Simulation summary

PBE0-D3(BJ) predicts that gaseous SnH3(CF3) has a dipole moment of 2.39 D, a HOMO energy of -8.89 eV, a theoretical HOMO-LUMO gap of 8.44 eV, a zero-point energy of 88.2 kJ/mol, a standard entropy at 298 K of 340 J/(mol K) and a harmonic wavenumber of the strongest infrared band of 1119 cm-1.
ωB97X-D3(BJ) predicts that gaseous Pt(CH3)3I has a dipole moment of 4.54 D.
PBE0-D3(BJ) predicts that gaseous RuCpH(CO)2 has a dipole moment of 3.47 D, a HOMO energy of -6.78 eV, a theoretical HOMO-LUMO gap of 6.06 eV, a zero-point energy of 289.3 kJ/mol, a standard entropy at 298 K of 401 J/(mol K) and a harmonic wavenumber of the strongest infrared band of 2074 cm-1.
scalar-relativistic r2SCAN predicts that an isolated pair of neutral In and Ba atoms (lowest electronic state found, positive if the Ba end is positive) has a dipole moment (2.4 Å apart) of 2.33 D, a dipole moment (2.6 Å apart) of 3.63 D and a dipole moment (2.8 Å apart) of 4.61 D.
ωB97M-V without VV10//ωB97X-D3(BJ) predicts that gaseous AlOBr (name: bromooxoaluminium) has a dipole moment of 4.58 D.
ωB97M-V without VV10//ωB97X-D3(BJ) gives gaseous InMe2(NC4H8) (name: dimethyl(pyrrolidino)indium) a dipole moment of 0.74 D.
ωB97M-V without VV10//ωB97X-D3(BJ) gives gaseous MnCp (name: (cyclopentadienyl)manganese) a dipole moment of 0.23 D.
ωB97M-V without VV10//ωB97X-D3(BJ) gives gaseous TeH(OSiMe3) (name: hydrido(trimethylsiloxo)tellurium) a dipole moment of 1.07 D.
ωB97X-D3(BJ) gives gaseous Si(OSiH3)3(SiCl2(CH2CH2CH3)) a dipole moment of 1.89 D.
scalar-relativistic r2SCAN predicts that an isolated pair of neutral C and Te atoms (lowest electronic state found, positive if the Te end is positive) has a dipole moment (0.15 Å apart) of -1.57 D, a dipole moment (0.2 Å apart) of -1.41 D, a dipole moment (0.25 Å apart) of -1.70 D, a dipole moment (0.3 Å apart) of -2.07 D, a dipole moment (0.35 Å apart) of -2.78 D and a dipole moment (0.4 Å apart) of -3.80 D.
ωB97M-V without VV10//ωB97X-D3(BJ) predicts that gaseous AsCl2(OEt) (name: dichloro(ethoxy)arsine) has a dipole moment of 1.51 D.
PBE0-D3(BJ) gives gaseous Pb(NH2)4 a dipole moment of 0.03 D, a HOMO energy of -7.30 eV, a theoretical HOMO-LUMO gap of 5.65 eV, a zero-point energy of 263.7 kJ/mol, a standard entropy at 298 K of 417 J/(mol K) and a harmonic wavenumber of the strongest infrared band of 516 cm-1.